PtHgO2 (space group C2/m)
functional: optB86b-vdW
energy of formation: -0.36 eV/atom

Ga4Mn (space group Im-3m)
functional: r2SCAN
volume: 17.3 Å³/atom

half-Heusler PtHfGe, temperature: 300
functional: PBEsol
lattice thermal conductivity in its best direction at 300 K by the Boltzmann equation in PBEsol: 18.42 W/(m K)
lattice thermal conductivity in its worst direction at 300 K by the Boltzmann equation in PBEsol: 18.42 W/(m K)
ratio of the best direction's lattice thermal conductivity to the worst's at 300 K by the Boltzmann equation in PBEsol: 1.00
mean lattice thermal conductivity with one isotope of each element at 300 K by the Boltzmann equation in PBEsol: 18.92 W/(m K)
mean width of the phonons, as a share of their frequency, at 300 K by the Boltzmann equation in PBEsol: 0.4 %
free path beyond which half of the heat is carried at 300 K by the Boltzmann equation in PBEsol: 77.9 nm

NdN (space group Fm-3m)
functional: r2SCAN+rVV10
energy of formation: -1.66 eV/atom
experimental value: formation enthalpy -327 kJ/mol (rock salt)

BiSbCl2 (space group C2/m)
functional: r2SCAN+rVV10
net moment: 0.00 μB/atom

YCCl (space group C2/m)
functional: PBE
volume: 22.1 Å³/atom

HgAg3AsO4 (space group P1)
functional: r2SCAN
energy of formation: -0.72 eV/atom

Cu2CsBr3 (space group Cmcm)
functional: r2SCAN
net moment: 0.00 μB/atom

NiAs-type MgS
functional: time-dependent LDA
main peak of electron energy loss by TDDFT: 18.0 eV

Rh3La2Ge4 (space group Cmcm)
functional: a learned potential, quasi-harmonic to first order, on a structure that the potential relaxed and DFT didn't
thermal expansion along c at 300 K by a learned potential: 9.9 10⁻⁶/K

Ag2Rb2SeS (space group Amm2)
functional: r2SCAN+rVV10
energy of formation: -0.77 eV/atom

LuPt2Al2 (space group I4/mmm)
functional: r2SCAN
density: 11.46 g/cm³
energy above competing phases: 40 meV/atom
cohesive energy: 5.75 eV/atom
states at Fermi level: 0.47 per eV per atom

SnAc2Cl2 (space group P-3m1)
functional: r2SCAN+rVV10
volume: 33.6 Å³/atom

Rh4As (space group Cmmm)
functional: r2SCAN
density: 10.85 g/cm³
energy above competing phases: 195 meV/atom
cohesive energy: 5.05 eV/atom
states at Fermi level: 1.20 per eV per atom

Al3YC3 (space group R3m)
functional: r2SCAN+rVV10
volume: 12.5 Å³/atom

HfBeSi (space group P63/mmc)
functional: phonons alone in PBEsol, at 300 K
mean free path of electrons at 300 K: 31.2 nm